{"compound": "SeTeZr", "space_group": "No. 11", "method": "optB88-vdW", "DOS within ~0.2 eV of EF [states/eV per atom]": 0.150}